DFT results

Au2NbVS4 (space group P-6m2) by r2SCAN -> electric field gradient Vzz at Nb -5.80 ×10²¹ V/m², EFG asymmetry parameter η at the Nb site 0.07, Nb quadrupolar coupling magnitude 44.9 MHz, position of the highest-frequency peak in the niobium NQR spectrum 7.48 MHz, electric field gradient Vzz at V -3.94 ×10²¹ V/m², EFG asymmetry parameter η at the V site 0.88
Li2PbUBr8 (space group P-1) by r2SCAN+U -> local magnetic moment on U 1.95 μB
Fr2SrP2O7 (space group C2/c) by r2SCAN -> volume per atom 17.9 Å³ per atom
La5Ni6Ga11 (space group Cmmm) by r2SCAN -> free-carrier plasma frequency 2.27 eV, square root of the mean-square Fermi velocity 3.16 ×10⁵ m/s, electrical resistivity times electron MFP 33.8 ×10⁻¹⁶ Ω m², min. plasma freq. 1.33 eV, largest intraband plasma frequency 3.19 eV, product of resistivity and electron mean free path along the most favourable axis 19.8 ×10⁻¹⁶ Ω m²
FePdPt2O6 (space group Cmmm) by r2SCAN+U -> electron DOS effective mass 3.9 mₑ, NC (300 K) 2e+20 per cm³, CB1–CB2 separation within the CBM spin channel 0.25 eV, hole effective mass 1.4 mₑ, hole density-of-states effective mass 3.9 mₑ, effective DOS Nv (T = 300 K) 2e+20 per cm³
TaRu3P2 (space group Pmc21) by r2SCAN -> DOS at the Fermi level (SOC included) 0.54 per eV per atom, E_coh with spin-orbit coupling 6.08 eV per atom
Li2Ce2Ge3 (space group Cmcm) by r2SCAN -> ħω_p (intraband, unscreened) 1.34 eV, unscreened plasma energy (minimum over polarisation directions) 0.91 eV, lowest-energy plasmon 14.38 eV, solar absorptivity of the opaque material 54 %, visible light transmission (VLT) through a 10 nm film 26 %, hyperbolic bandwidth 0.00 eV
Rb6GeCl8 (space group R-3) by r2SCAN+rVV10 -> Ge–Cl nearest-neighbor distance 2.70 Å, Rb–Cl nearest-neighbor distance 3.24 Å